Compound; Space group; Case; Method; Remark; Result
[Mn(C2H6O7P2)(H2O)4] dissolved in water; -; "octahedral, sextet, ligand bound by 2 phosphoryl O, protonated at alcohol O and phosphoryl O ×2; ligand, in any protonation state: 1-hydroxyethane-1,1-diphosphonate"; B3LYP-D4/C-PCM with no outer waters; -; "O-H bond length of the most positive H 0.973 Å; zero-point energy 536.6 kJ/mol; coordination number of Mn 6"
IGZO (InGaZnO4); P2/m, monoclinic; complex of gallium on the zinc site and a nitrogen substitutional on oxygen, Ga and Zn ordered in rows, charge +1, spin 1/2, on the O site with 2 Ga and 2 Zn at a mean 2.03 Å, about Cs symmetry, nucleus: O with 2 Ga at 1.91 Å and 1 Zn at 2.02 Å, 2.88 Å from the atom with the most spin; DFT-HSE06; -; "principal ¹⁷O hyperfine value (smallest in size) -6.16 MHz; principal ¹⁷O hyperfine value (middle in size) -6.30 MHz; principal ¹⁷O hyperfine value (largest in size) -17.4 MHz; core-polarization part of the isotropic ¹⁷O hyperfine coupling 2.71 MHz"
addition of H⁺ and Cl⁻ to neutral [VO2Cl(H2O)3] in water to form [VOCl2(OH)(H2O)2] with elimination of H2O; -; -; r2SCAN-D4/SMD//B3LYP-D4 with 12 explicit outer waters; "not checked against measurements, and ωB97M-V/SMD's mean absolute error on binding constants is 1.8 log units; a species may have a lower form"; log10 of the equilibrium constant at 25 °C -3.3
gaseous Si(NEt2)(OMe)2; -; name: (diethylamido)dimethoxosilicon; r2SCAN-D4//ωB97X-D3(BJ); not checked against measurements; "vertical ionization energy 6.96 eV; adiabatic ionization energy 5.63 eV; vertical electron affinity 0.26 eV; adiabatic electron affinity 1.15 eV; anion vertical detachment energy 1.92 eV"
HCO(ads) → CO(ads) + H(ads) on the Co(0001) surface; -; -; harmonic transition-state theory on r2SCAN+rVV10//rev-vdW-DF2; "the same calculation in rev-vdW-DF2 missed its lab check on barriers; the saddle is mainly another motion than the bond's breaking"; "log10 of the forward rate constant in s⁻¹ (200 °C) 10.7; log10 of the forward rate constant in s⁻¹ (300 °C) 11.2; log10 of the forward rate constant in s⁻¹ (400 °C) 11.5; log10 of the backward rate constant in s⁻¹ (300 °C, per site at unit coverages) 0.9"
near-interface O vacancy in Si4O5N2/Si(001); -; layer: amorphous Si4O5N2, distance from interface 1: 0.6 Å, bonded atoms: 2 Si; HISS; "one site in one model; the same calculation in HSE06 missed its lab check"; "effective correlation energy U (charge +1) -0.41 eV; effective correlation energy U (charge 0) 2.12 eV; effective correlation energy U (charge -1) 0.57 eV"
Cu20Si80 in amorphous form; -; melt-quenched, frozen ions; r2SCAN + Kubo-Greenwood on PBEsol geometries; "this method missed its lab check on glasses; over 15% unsure, as the sampled cells differ; the cells have too few levels near the Fermi level for a sure extrapolation; the true value may be far higher, owing to localization; such Si-rich glasses come out far too low; not fully relaxed; a learned potential made the glass"; residual resistivity 600 μΩ cm
Rh2 Si1 (001); Pnma, orthorhombic; outer planes as cut: Rh/Si/Rh/Rh at depths of 0.0/0.7/0.9/2.0 Å, axes: 5.5 × 3.9 × 7.4 Å; optB88-vdW//rev-vdW-DF2; not checked against measurements; surface energy 2.21 J/m²